First-principles data

Within GGA-PBEsol, BaCo2P2 (I4/mmm) is found to have a volume of 17.3 Å^3/atom.
Within rev-vdW-DF2, hexagonal S2 Sn1 Zn1 (#187) is found to have a theoretical bandgap of 1.16 eV.